trigonal ditantalum nitride [P-31m, trigonal], point defect Ir_i
functional: r2SCAN
Bader charge of Ir: -1.42 e
magnetic moment of Ir: 0 μB
relaxation volume: 18.9 Å³
shortest Ir-Ta distance: 2.42 Å
shortest Ir-N distance: 2.64 Å